Calculated properties

## Ga3InSe3S in P3m1, point defect Cd_{Ga} (site 1 of 3), 16.7% Cd
vdW-DF-C09 results
remark: doubtful: a missing or small moment may come from starting with too little spin, or none
net spin magnetisation per cell: 0.000 Bohr magnetons
largest atomic spin magnetic moment: 0.000 Bohr magnetons

## ZnMg2O3 in P-3m1, point defect N_{O} (next to 3 Mg and 3 Zn), under +3% of biaxial strain in the (0001) plane ({111} on the underlying cubic axes), 1 in 12
r²SCAN results
net spin magnetisation per cell: 1 Bohr magnetons
largest atomic spin magnetic moment: 0.415 Bohr magnetons